Calculated properties

| Crystal | System | Functional | Remark | Result |
|---|---|---|---|---|
| monoclinic zirconia | Ir-for-Zr substitution, charge -2, spin 1/2, about C1 symmetry, nucleus: Ir with 4 O at 1.93 to 2.07 Å and 1 Zr at 2.83 Å, part of the defect and with the most spin | HSE | transition-metal guests' couplings missed their lab check; this charge is never the stable one; much of the isotropic part may be the PAW potential's error; the PAW potential made test molecules' isotropic parts too large; the orbital term is left out, and may be large; the isotropic part lacks core polarization; in a test radical the isotropic part was over 25% off the all-electron value | isotropic ¹⁹³Ir hyperfine coupling a -40.2 MHz |
| clean C54-TiSi$_2$(001) | B atom (bonded to 3 H, and to Si and 2 Ti of the surface) of intact adsorbed BH3, adsorbed at a surface density of 0.64 × 10¹⁴ per cm² | r2SCAN ΔSCF on r2SCAN+rVV10 geometries | not checked against measurements; the thin slab distorts; the surface is metastable, as it has a lower form; a bond of the surface opens | core-level B 1s binding-energy shift (relative to B bonded to 3 H in gaseous BH3, after adding the adsorbate-free surface's work function) -6.05 eV; initial-state part of the B 1s shift (relative to B bonded to 3 H in gaseous BH3, after adding the adsorbate-free surface's work function) -1.38 eV; final-state (screening) part of the B 1s shift (relative to B bonded to 3 H in gaseous BH3, after adding the adsorbate-free surface's work function) -4.67 eV |
| clean β-Ga$_2$O$_3$(010) surface | reacted SiH2Cl2 (split into SiH2 (on O) and 2 × Cl (on Ga)), adsorbed at a surface density of 0.73 × 10¹⁴ per cm² | r2SCAN on r2SCAN+rVV10 geometries | the surface is metastable, as it has a lower form; other products may be lower | shift of the vacuum level by the adsorbate (relative to the adsorbate-free surface) -0.01 eV |
| amorphous HfO2 with 6.7 OH per nm² | N atom (in C6H19AlN3; bonded to 2 C and Al, and to Hf of the surface) of reacted Al(NMe2)3 (turned into C6H19AlN3 (with H from the slab, on Hf and O)), coverage 0.84 per nm² | r2SCAN on r2SCAN+rVV10 geometries | one small patch, and a learned potential made the glass; other products may be lower | Bader charge of N (ground state) -1.43 e; Bader charge of N (with the core hole, counting its charge) -1.27 e; adsorbate's gain of Bader electrons with the core hole (which overstates the charge transfer) 0.15 |